Computed values

We ran PET-MAD-S 1.6 (machine-learned potential) on a neutral Ge vacancy (site 5 of 6) in Ge3Si (P3m1) (32-atom cell, Ge-rich) and found that its defect formation enthalpy ΔH_f is 2.8 eV.

When In2GaAl2PAs4 (Cm, monoclinic) is calculated with DFT-PBE, the atomic volume is 25 Å^3/atom.

When an antimony substitutional on silicon (site 1 of 2) in TiSiC2 (P3m1, trigonal) (1 in 8) is calculated with DFT-r2SCAN, the cell spin magnetic moment is 0.998 μB and the maximum atom-resolved spin moment is 0.105 μB.

When a neutral C vacancy in Hf2CSn MAX phase (P63/mmc) (32-atom cell, from the pure elements) is calculated with DFT-PBE (remark: doubtful: it includes the strain energy of another functional's geometry), the defect formation enthalpy ΔH_f is 3.5 eV.

When Co3SeSi2S (R3m, rhombohedral) is calculated with DFT-PBEsol, the lattice constant a is 5.029 Å and the lattice parameter c is 12.24 Å.

We ran DFT (LDA) on FeNiB(010) surface (Ima2, orthorhombic) (10.0 Å film) and found that its electron work function is 4.4 eV.

When GaAl (C2/m) is calculated with DFT-PBEsol, the minimum distance between any two atoms is 2.832 Å.

When an indium substitutional on silicon (site 5 of 5) in PbGeSi14 (P-42m, tetragonal) (1 in 28) is calculated with DFT-HSE06, the calculated energy of the lowest unoccupied state relative to the highest occupied state is 0.000 eV and the maximum atom-resolved spin moment is 0.084 μB.

When the (010) surface of In2Sn (C2/m) (6.7 Å film) is calculated with DFT-PBE, the density of electronic states g(E) within roughly 0.2 eV on either side of the Fermi level is 0.509 states/eV per atom.

We ran SCAN on a neutral H interstitial in Al5BP6 (Cm) (36-atom cell) and found that its cell spin magnetic moment is 1 μB and its maximum atom-resolved spin moment is 0.278 μB.

When a nitrogen substitutional on oxygen (site 1 of 2) in HfZrSi2O8 (I-4, tetragonal) (1 in 16) is calculated with DFT-PBEsol, the substitutional energy is 5.0 eV.

We ran DFT-r2SCAN on a neutral Si vacancy in GeSiO4 (P-421m) (24-atom cell, from the pure elements) (remark: doubtful: it includes the strain energy of another functional's geometry) and found that its defect formation enthalpy ΔH_f is 15.2 eV.